At the ωB97M-V//r2SCAN+rVV10 level, bis(cyclopentadienyl)dihydridomolybdenum adsorbed on a full inhibitor layer of (dimethylamino)trimethylsilane (bound by SiMe3(NMe2) + H* → SiC3H9* + C2H7N; 2.8 per nm²), less one molecule per cell, on a-SiO2 with an OH site density of 4.1 sites/nm² (lateral cell area: 1.45 nm²) (remark: not checked against measurements; one patch of a glass that a learned potential made; the slab has a lower form) shows an energy change on adsorption of the intact molecule (negative if bound) of -0.79 eV.

At the r2SCAN+rVV10 level, MoCl5 adsorbed on a full inhibitor layer of C6H6 (bound by C6H6 → C6H5* + ½ H2; 2.7 per nm²) on bare W(110) (1.48 nm² cell) (remark: not checked against measurements; it binds more strongly between the inhibitors; the adsorbed precursor is ionized, so this holds only at about one per cell) shows an energy change on adsorption of the intact molecule (negative if bound) of -1.83 eV.

At the r2SCAN+rVV10 level, tetraisopropoxohafnium adsorbed on bare TiSi2 (C54) (001) (lateral cell area: 1.57 nm²) (remark: not checked against measurements; includes a rearrangement of the surface; the slab has a lower form) shows an energy change on adsorption of the intact molecule (negative if bound) of -4.17 eV.

At the HSE06-D3(BJ)//r2SCAN+rVV10 level, bis(tert-butylimido)bis(dimethylamido)molybdenum adsorbed on a full inhibitor layer of aniline (bound by aniline + OH* → C6H6N* + H2O; 4.5 per nm²) on amorphous Al2O3 with 7.2 OH per nm² (1.11 nm² cell) (remark: not checked against measurements; crowded by its periodic images; one patch of a glass that a learned potential made; the slab has a lower form) shows an energy change on adsorption of the intact molecule (negative if bound) of -0.88 eV.

At the HSE06-D3(BJ)//r2SCAN+rVV10 level, tetrakis(dimethylamido)hafnium adsorbed on a full inhibitor layer of chlorotrimethylsilane (bound by SiMe3Cl + H* → SiC3H9* + HCl; 2.5 per nm²) on a-HfO2 with an OH site density of 6.7 sites/nm² (lateral cell area: 1.19 nm²) (remark: not checked against measurements; one patch of a glass that a learned potential made) shows an energy change on adsorption of the intact molecule (negative if bound) of -1.03 eV.

According to rev-vdW-DF2//r2SCAN+rVV10, bis(acetylacetonato)dioxomolybdenum adsorbed on a full inhibitor layer of acetic acid (bound by AcOH + NH2* → C2H3O2* + NH3; 4.3 per nm²) on NH2/NH-terminated amorphous Si3N4 (4.3 NH2/nm², 4.3 NH/nm²) (lateral cell area: 1.16 nm²) (remark: not checked against measurements; one patch of a glass that a learned potential made; the slab has a lower form) has an energy change on adsorption of the intact molecule (negative if bound) of -0.87 eV.

At the rev-vdW-DF2//r2SCAN+rVV10 level, tricarbonyl(trimethylenemethane)ruthenium adsorbed on a full inhibitor layer of bis(dimethylamino)dimethylsilane (bound by SiMe2(NMe2)2 + H* → SiC4H12N* + C2H7N; 2.3 per nm²) on hydroxylated monoclinic ZrO2(-111) with 4.5 bridging OH nm⁻² (lateral cell area: 1.33 nm²) (remark: not checked against measurements; the reference layer relaxed to a lower form) shows an energy change on adsorption of the intact molecule (negative if bound) of -0.32 eV.

According to r2SCAN+rVV10, RuO4 adsorbed on a full inhibitor layer of benzenethiol (bound by PhSH → C6H5S* + ½ H2; 5.4 per nm²), less one molecule per cell, on bare Cu(111) (1.48 nm² cell) (remark: not checked against measurements; it binds more strongly between the inhibitors; the adsorbed precursor is ionized, so this holds only at about one per cell) has an energy change on adsorption of the intact molecule (negative if bound) of -0.90 eV.

At the HSE06-D3(BJ)//r2SCAN+rVV10 level, tricarbonyl(trimethylenemethane)ruthenium adsorbed on a full inhibitor layer of butanethiol (bound by BuSH + OH* → C4H9S* + H2O; 5.6 per nm²), less one molecule per cell, on model native oxide of Cu: Cu2O(100), bridging OH coverage 5.6 per nm² (lateral cell area: 1.43 nm²) (remark: not checked against measurements) shows an energy change on adsorption of the intact molecule (negative if bound) of -0.54 eV.

At the HSE06-D3(BJ)//r2SCAN+rVV10 level, MoO2Cl2 adsorbed on a full inhibitor layer of butanethiol (bound by BuSH + OH* → C4H9S* + H2O; 3.1 per nm²), less one molecule per cell, on a-Ta2O5 with an OH site density of 4.7 sites/nm² (lateral cell area: 1.27 nm²) (remark: not checked against measurements; one patch of a glass that a learned potential made; the slab has a lower form) shows an energy change on adsorption of the intact molecule (negative if bound) of -1.12 eV.

According to rev-vdW-DF2//r2SCAN+rVV10, tricarbonyl(trimethylenemethane)ruthenium adsorbed on a full inhibitor layer of trimethoxy(propyl)silane (bound by Si(nPr)(OMe)3 + H* → SiC5H13O2* + CH4O; 1.8 per nm²), less one molecule per cell, on O-terminated TiN(111) with 1 ML O on the sites of the next N layer and H on 1/3 of the O atoms (lateral cell area: 1.62 nm²) (remark: not checked against measurements) has an energy change on adsorption of the intact molecule (negative if bound) of -0.68 eV.

At the rev-vdW-DF2//r2SCAN+rVV10 level, tricarbonyl(trimethylenemethane)ruthenium adsorbed on a full inhibitor layer of ethanol (bound by EtOH + OH* → C2H5O* + H2O; 4.1 per nm²), less one molecule per cell, on a-TiO2 with an OH site density of 4.1 sites/nm² (lateral cell area: 1.46 nm²) (remark: not checked against measurements; one patch of a glass that a learned potential made) shows an energy change on adsorption of the intact molecule (negative if bound) of -0.52 eV.

At the rev-vdW-DF2//r2SCAN+rVV10 level, (dimethylamino)trimethylsilane adsorbed on H-passivated 4H-SiC(0001) with one H atom per top-layer Si (lateral cell area: 0.98 nm²) (remark: not checked against measurements; on the hexagonally stacked one of this polytype's two terraces) shows an energy change on adsorption of the intact molecule (negative if bound) of -0.41 eV.

At the rev-vdW-DF2//r2SCAN+rVV10 level, bis(tert-butylimido)bis(dimethylamido)molybdenum adsorbed on a full inhibitor layer of 3-hexyne (bound by hexyne → C6H9* + ½ H2; 3.3 per nm²), less one molecule per cell, on bare (110) face of molybdenum (lateral cell area: 1.54 nm²) (remark: not checked against measurements) shows an energy change on adsorption of the intact molecule (negative if bound) of -0.79 eV.

At the optB88-vdW//r2SCAN+rVV10 level, Si2H6 adsorbed on Cl-terminated Si(100)-(2×1), one Cl per surface dimer atom (lateral cell area: 1.18 nm²) (remark: not checked against measurements; a lower, reacted state exists) shows an energy change on adsorption of the intact molecule (negative if bound) of -0.33 eV.

According to rev-vdW-DF2//r2SCAN+rVV10, MoCl5 adsorbed on H-terminated Ru(0001) with one H atom in every fcc hollow (lateral cell area: 1.01 nm²) (remark: not checked against measurements; crowded by its periodic images; the adsorbed molecule is an ion) has an energy change on adsorption of the intact molecule (negative if bound) of -0.63 eV.